DFT results

CCSD(T)//ωB97X-D3(BJ) predicts that the gas-phase reaction e + BF2(NH2) → BF(NH2) + F⁺ + 2e (remark: not checked against measurements) has a thermochemical threshold at 0 K of 24.64 eV.
r2SCAN-D4//ωB97X-D3(BJ) gives the gas-phase dissociative electron attachment e⁻ + PMe2(OSiMe3) → PMe(OSiMe3)⁻ + CH3 (remark: not checked against measurements) a thermochemical threshold at 0 K of 2.31 eV.
PBE0-D3(BJ)//ωB97X-D3(BJ) predicts that the gas-phase dissociative electron attachment e⁻ + SiMe(CF3) → Si(CF3) + CH3⁻ (remark: not checked against measurements) has a thermochemical threshold at 0 K of 3.26 eV.
B2GP-PLYP-D3(BJ)//ωB97X-D3(BJ) gives the electron-induced cleavage of a free AlF(OH) molecule into neutral AlF, the OH⁺ fragment ion and 2 outgoing electrons (remark: not checked against measurements) a thermochemical threshold at 0 K of 16.26 eV.
CCSD(T)//ωB97X-D3(BJ) predicts that SiI2⁺ formation from gas-phase SiI3 (e⁻ + SiI3 → SiI2⁺ + I + 2e⁻) (remark: not checked against measurements) has a thermochemical threshold at 0 K of 10.14 eV.
B2GP-PLYP-D3(BJ)//ωB97X-D3(BJ) predicts that the gas-phase dissociative electron attachment e⁻ + AlMe3(PMe3) → AlMe3⁻ + PMe3 (remark: not checked against measurements) has a thermochemical threshold at 0 K of 1.08 eV.
ωB97M-V//ωB97X-D3(BJ) predicts that electron-impact dissociative attachment of CHCl2Br gas forming CHCl2 and Br⁻ (remark: not checked against measurements) has a thermochemical threshold at 0 K of -0.79 eV.
ωB97M-V//ωB97X-D3(BJ) predicts that the gas-phase dissociative electron attachment e⁻ + RhMe(CO)4 → RhMe(CO)3⁻ + CO (remark: not checked against measurements) has a thermochemical threshold at 0 K of -0.39 eV.
CCSD(T)//ωB97X-D3(BJ) gives the gas-phase dissociative electron attachment e⁻ + GaMe(NH2) → Ga(NH2) + CH3⁻ (remark: not checked against measurements) a thermochemical threshold at 0 K of 1.02 eV.
B2GP-PLYP-D3(BJ)//ωB97X-D3(BJ) gives the gas-phase ion-pair formation e⁻ + Ru(PhEt)(chd) → Ru(PhEt)⁻ + chd⁺ + e⁻ (PhEt: ethylbenzene, chd: 1,3-cyclohexadiene) (remark: not checked against measurements) a thermochemical threshold at 0 K of 11.62 eV.
ωB97M-V//ωB97X-D3(BJ) predicts that the gas-phase ion-pair formation e⁻ + W(iPr)Cl5 → W(iPr)Cl4⁺ + Cl⁻ + e⁻ (remark: not checked against measurements; a ground state's spin is unsure) has a thermochemical threshold at 0 K of 6.33 eV.
CCSD(T)//ωB97X-D3(BJ) predicts that the gas-phase dissociative ionization e⁻ + BMeCl2 → BCl2⁺ + CH3 + 2 e⁻ (remark: not checked against measurements) has a thermochemical threshold at 0 K of 11.84 eV.
PBE0-D3(BJ)//ωB97X-D3(BJ) predicts that the gas-phase dissociative ionization e⁻ + PhCF3 → Ph + CF3⁺ + 2 e⁻ (parent molecule: trifluoromethylbenzene) has a thermochemical threshold at 0 K of 13.62 eV.
r2SCAN-D4//ωB97X-D3(BJ) predicts that the gas-phase dissociative ionization e⁻ + OiPr → MeCHO + CH3⁺ + 2 e⁻ (parent molecule: isopropoxyl radical) (remark: not checked against measurements) has a thermochemical threshold at 0 K of 10.42 eV.
ωB97M-V//ωB97X-D3(BJ) gives neutral loss of C2H4 on electron ionization of gaseous Ir(C2H4)(CO) (products: Ir(CO)⁺ + C2H4 + 2 e⁻) (remark: not checked against measurements) a thermochemical threshold at 0 K of 10.08 eV.
ωB97M-V//ωB97X-D3(BJ) predicts that the gas-phase dissociative ionization e⁻ + IrF3 → IrF2⁺ + F + 2 e⁻ (remark: not checked against measurements) has a thermochemical threshold at 0 K of 13.69 eV.